First-principles data

Q: What does WC give for the Cd2SSe (110) surface [P4/mmm, no. 123] (film 11.0 angstroms in thickness) (remark: doubtful: it includes the strain energy of another functional's geometry)?
A: The surface energy is 0.30 J/m2.

Task: estimate the DFT-PBE result for a 2D form of Sn4Te3S3Se2 (remark: doubtful).
Answer: work function 4.96 eV